We ran r²SCAN on ZnPdRhSc (F$\bar{4}$3m, No. 216) and found that its distance between the nearest rhodium and zinc atoms is 2.70 Å, its distance between the nearest scandium and palladium atoms is 2.70 Å and its distance between the nearest scandium and rhodium atoms is 2.70 Å.